Crystal	Symmetry	Case	experiment	Method	Remark	Result
NiAgCu2	P4/mmm	Fe substituting for Ni (Fe_{Ni}), 1-in-8 replacement	-	r²SCAN	-	density of states within about 0.4 eV of the Fermi level 0.570 states/eV per atom; spin polarisation near the Fermi level -26.29 %; net spin moment of the cell 4.461 μB; largest spin moment on one atom 3.256 μB
ZnPbSe2	P4/mmm	-	-	MACE-MPA-0 (machine-learned potential)	-	shear modulus (Hill average) 24.59 GPa; Young's modulus (Hill average) 64.03 GPa; energy of mixing from PbSe and ZnSe in the Fm-3m structure 163.8 meV/atom; Poisson's ratio (Hill average) 0.302; longitudinal speed of sound in a polycrystal 3.485 km/s; transverse speed of sound in a polycrystal 1.856 km/s
Y6AsSb5	C2/m	-	-	HSE	-	density of states within about 0.4 eV of the Fermi level 0.098 states/eV per atom
CuZn15	P-6m2	Sn substituting for Zn (site 1 of 5), 1 in 45	-	GGA-PBEsol	-	density of states within about 0.4 eV of the Fermi level 0.217 states/eV per atom
Sc3IrO	R-3c	(10-10)-oriented surface, film 5.3 angstroms in thickness	-	r²SCAN	-	work function 3.1 eV
Ti3ZnC2 MAX phase	-	neutral C monovacancy (V_{C}), periodic cell with 48 atoms	-	GGA-PBEsol	-	density of states within about 0.4 eV of the Fermi level 0.551 states/eV per atom
Lu2TaNbO8	C2	-	-	HSE	-	energy of mixing from LuTaO4 and LuNbO4 in the C2/c structure 0.240 meV/atom
WSSe	Pmma	neutral Se monovacancy (V_{Se}), 24-atom supercell, referenced to the pure elements	-	HSE06+D3(BJ)	doubtful: it includes the strain energy of another functional's geometry	formation energy 3.8 eV
Y2Cu2O5	C2/m	(010) surface, 5.8 Å film	-	GGA-PBEsol	-	surface energy 1.2 J/m2
Sc4ZrNi5	P4/mmm	(110) surface, 4.4 Å film	-	HSE	-	density of states within about 0.2 eV of the Fermi level 0.662 states/eV per atom
ZrV4Mo	F-43m	neutral Mo monovacancy (v_{Mo}), periodic cell with 24 atoms	-	vdW-DF3-opt2	-	density of states within about 0.4 eV of the Fermi level 1.361 states/eV per atom
Rb2Co2NiS4	Fmmm	(110)-oriented surface, film 4.9 angstroms in thickness	-	r2SCAN+rVV10	-	ionization energy 2.8 eV
TiRh2Si	I4/mmm	neutral Si-on-Rh antisite, 32-atom cell	-	r2SCAN+SOC	-	density of states within about 0.4 eV of the Fermi level 0.486 states/eV per atom
YRu6P4	P-6m2	neutral P monovacancy (V_{P}) (9-fold site), 33-atom supercell, referenced to the pure elements	-	r²SCAN	-	formation energy 5.6 eV
Nb4W5Mo	P4/mmm	Ta substituting for Nb (Ta_{Nb}) (site 1 of 2), 25% Ta substitution	-	LAK	-	density of states within about 0.4 eV of the Fermi level 0.612 states/eV per atom
Li2PbF6	R3	Ni substituting for Li (Ni_{Li}) (site 1 of 2), 1-in-8 replacement	-	GGA-PBEsol	doubtful: the moment doesn't fit the electron count, so bands are partly filled on this k-mesh	calculated widest gap near the Fermi level 0.494 eV; calculated gap between filled and empty levels 0.000 eV
scheelite LiYF4	-	neutral Y monovacancy (V_{Y}), periodic cell with 24 atoms	undoped LiYF4 (scheelite, I41/a): band gap = 10.0 eV	PBEsol0	doubtful: the cell, or its vacuum, may be too small for this result	calculated widest gap near the Fermi level 6.087 eV; calculated gap between filled and empty levels 3.831 eV
ZrMoSi4C6	Pmm2	neutral C-on-Si antisite (C_{Si}) (site 3 of 4), 48-atom supercell, referenced to the pure elements	-	r²SCAN	-	formation energy 4.5 eV
In3GaSbAs3	Pm	-	-	r²SCAN	-	calculated band gap 0.2 eV
SrCaCu4O4	I-4m2	-	-	HSE	-	energy of mixing from SrCu2O2 and CaCu2O2 in the I41/amd structure 6.730 meV/atom
YbCu2Si2	I4/mmm	(100)-oriented surface, film 5.9 angstroms in thickness	-	HSE	doubtful: it includes the strain energy of another functional's geometry	surface energy 1.4 J/m2
Sn6SiO8	F-43m	Mn substituting for Sn (Mn_{Sn}), 8.33% Mn substitution	-	r2SCAN+rVV10	-	net spin moment of the cell 5 μB; largest spin moment on one atom 3.935 μB
CdS	R3m	(11-20)-oriented surface, film 4.1 angstroms in thickness	CdS (P63mc): electron affinity = 4.5 eV	GGA-PBEsol	-	electron affinity 3.8 eV
Sr2Bi2O2Te3	C2/m	-	-	r²SCAN	doubtful	mean electron effective mass 0.34 m_e
Cu2Al	-	(001) film, about 11 Å thick, with Sn for the outermost Al	-	r²SCAN	-	work function 4.5 eV
6R-TaS2	R3m	-	-	r2SCAN+D3(BJ)	-	density of states within about 0.4 eV of the Fermi level 0.510 states/eV per atom
MgCu2SiSe3Te	Cm	(010) surface, 4.1 Å film	-	HISS	doubtful: it includes the strain energy of another functional's geometry	surface energy 0.4 J/m2
Mg2CuAs2O8	P-1	-	-	PBEsol+SOC	-	largest spin moment on one atom 0.607 μB; largest orbital moment on one atom, in size 0.097 μB
FrRbMnF6	F-43m	neutral Rb-on-Fr antisite (Rb_{Fr}), periodic cell with 36 atoms	-	r2SCAN+rVV10	-	net spin moment of the cell 12 μB; largest spin moment on one atom 2.576 μB
MgLaY	I4mm	(100)-oriented surface, film 5.6 angstroms in thickness	-	r²SCAN	-	mean distance to the nearest neighbour 3.320 Å; distance between the film's outermost nuclei 4.075 Å; shortest distance between two atoms 3.236 Å
SrPtAgGa2	Cmme	Li substituting for Ag (Li_{Ag}), 1-in-6 replacement	-	PET-OMat-S (machine-learned potential)	-	substitution energy 0.0 eV
CeCo3B2	P6/mmm	neutral Co monovacancy (V_{Co}), periodic cell with 36 atoms	-	N12	-	density of states within about 0.4 eV of the Fermi level 1.042 states/eV per atom